Simulation summary

Crystal, Space group, System, Theory, Remark, Result
TiC(210) slab, Fm-3m, "15.5 Å thick slab, relaxed (1×1) surface cell, cleaved between planes 0.97 Å apart, both surfaces terminated by Ti and C, Ti atom 0.07 Å below the topmost atom", r2SCAN, may depend on the slab's thickness, outward displacement from the bulk site -0.11 Å; lateral displacement from the bulk site 0.14 Å; Bader charge 1.68 e; shortest Ti-C distance 1.948 Å
Ge(111) slab, Fd-3m, "slab t = 29.5 Å, (1×1) relaxed, layer spacing at cut d = 2.46 Å, Ge site 0.77 Å below top atom", r2SCAN, -, outward displacement from the bulk site 0.04 Å; lateral displacement from the bulk site 0.00 Å; Bader charge -0.02 e; shortest Ge-Ge distance 2.445 Å; atomic magnetic moment 0.03 μB
TaN, P-62m, "(0001) surface, ε-phase structure, 17.5 Å slab, relaxed in the 1×1 cell, a cut that shares one atomic plane's atoms between the two sides, with N outermost on one side and Ta and N on the other, on the side cut with N outermost, for the Ta atom 1.22 Å below the outermost atom", r2SCAN, r2SCAN probably overstates the clean faces' magnetism, outward displacement from the bulk site 0.03 Å; lateral displacement from the bulk site 0.05 Å; Bader charge 1.49 e; shortest Ta-N distance 1.911 Å; atomic magnetic moment 0.21 μB
TiPt3(111) slab, Pm-3m, "L12 structure, 15.8 Å slab, relaxed in the 1×1 cell, cut between atomic planes 2.26 Å apart, with Pt and Ti outermost on both sides, for the outermost Pt atom", r2SCAN, -, outward displacement from the bulk site 0.01 Å; lateral displacement from the bulk site 0.03 Å; Bader charge -0.60 e; shortest Pt-Ti distance 2.582 Å